DFT results

HfO2:(Mg,Mo) in the polar Pca2₁ phase, on 6.25% and 6.25% of cation sites respectively, zero external stress, one Hf28Mg2Mo2O64 SQS supercell, one domain, index 1 for the long axis and 3 for the polar axis, pointing along P relative to fluorite; r2SCAN+rVV10 (remark: not checked against measurements); elastic constant C44: 89 GPa; elastic constant C55: 86 GPa; elastic constant C66: 124 GPa
HfO2:(La,Mo) in the polar Pca2₁ phase, on 12.5% and 6.25% of cation sites respectively, zero external stress, one Hf26La4Mo2O64 SQS supercell, one domain, index 1 for the long axis and 3 for the polar axis, pointing along P relative to fluorite; HSE06 hybrid DFT (remark: not checked against measurements); elastic constant C44: 70 GPa; elastic constant C55: 37 GPa; elastic constant C66: 87 GPa
Y-doped polar orthorhombic Hf0.25Zr0.75O2 (Pca2₁) with Y on 6.25% of cation sites and charge-compensating vacancies on 1.56% of O sites, zero external stress, one Zr23Hf7Y2O63 SQS supercell, one domain, index 1 for the long axis and 3 for the polar axis, pointing along P relative to fluorite; HSE06 hybrid DFT (remark: not checked against measurements); elastic constant C44: 85 GPa; elastic constant C55: 73 GPa; elastic constant C66: 110 GPa
Se-for-anion substituted Pca21 ZrO2, 3.12% of the anion sites, stress-free Zr32O62Se2 cell, monodomain, 1 = long axis, 3 = polarization direction with fluorite as the nonpolar reference; DFT (PBEsol) (remark: not checked against measurements); elastic constant C44: 49 GPa; elastic constant C55: 80 GPa; elastic constant C66: 114 GPa